First-principles data

ZrNi, (001) film, about 8 Å thick, with Si for the outermost Ni by DFT-PBE => work function 3.90 eV
C3Nb2Ta in Immm, #71, (010) surface plane, film 8.9 angstroms in thickness by DFT-PBEsol => γ_surf 1.76 J/m^2